First-principles data

CaIrO3 (P6322), Sb substituting for Ir, 1 in 6 by r²SCAN (remark: doubtful) => substitution energy E_sub -1.94 eV
tetragonal Mo7Ti (P4/mmm, No. 123), vanadium substitutional on Mo (site 2 of 4), 1 out of 28 by GGA-PBEsol => substitution energy E_sub -0.08 eV
wolframite-type magnesium molybdate, Pb substitutional on Mg (Pb_Mg), 1 out of 4 by GGA-PBEsol => substitution energy E_sub 4.25 eV
high-temperature Ge3Ru2, Ag substitutional on Ru (Ag_Ru) (site 1 of 3), 1 out of 16 by HSE (remark: doubtful: it includes the strain energy of another functional's geometry) => substitution energy E_sub 4.31 eV
cinnabar-type mercuric telluride, vanadium substitutional on Hg, 1 out of 12 by MACE-MPA-0 (machine-learned potential) => substitution energy E_sub 0.42 eV
tetragonal Pd9TeY2 (P4/mmm, No. 123), In substitutional on Pd (In_Pd) (site 2 of 4), 1 out of 36 by PET-OMat-S (machine-learned potential) => substitution energy E_sub -0.01 eV
triclinic Cd3MgS3Se (P1, No. 1), Cu substitutional on Cd (Cu_Cd) (next to 3 S and 1 Se), 1 out of 12 by MACE-MPA-0 (machine-learned potential) => substitution energy E_sub 0.96 eV
tetragonal Mn2Te4Zn (I4_1/amd, No. 141), Al substitutional on Zn (Al_Zn), 1 out of 4 by r²SCAN => substitution energy E_sub -0.26 eV
tetragonal Mg2O3Zn (I4/mmm, No. 139), H substitutional on O (H_O) (next to 2 Mg and 4 Zn), 1 out of 15 by SevenNet-0 (machine-learned potential) => substitution energy E_sub 4.29 eV
HfZrNb2N4 (P-6m2), B substituting for N (next to 3 Nb and 3 Zr), 1 in 16 by r²SCAN => substitution energy E_sub 2.22 eV
tetragonal CaGa4 (I4/mmm, No. 139), Na substitutional on Ca (Na_Ca), 1 out of 9 by r²SCAN+SOC (remark: doubtful: it includes the strain energy of another functional's geometry) => substitution energy E_sub 1.16 eV
Rh4GaAl3 (P4/mmm), Au substituting for Rh, 1 in 16 by PET-OMAD-S (machine-learned potential) => substitution energy E_sub 1.92 eV
Zr2Rh2Ag (P4/mbm), Hf substituting for Zr, 1 in 12 by HSE => substitution energy E_sub -0.05 eV
orthorhombic Cu2MgSe4Si (Pmn2_1, No. 31), Ag substitutional on Si (Ag_Si), 1 out of 4 by MACE-MPA-0 (machine-learned potential) => substitution energy E_sub 1.92 eV
monoclinic GeLa2O9Zr2 (C2/m, No. 12), S substitutional on O (S_O) (site 7 of 7), 1 out of 18 by LAK (remark: doubtful: it includes the strain energy of another functional's geometry) => substitution energy E_sub 3.14 eV
cubic tribarium silicate (P-43m, No. 215), Al substitutional on Si (Al_Si), 1 out of 4 by r²SCAN => substitution energy E_sub 2.60 eV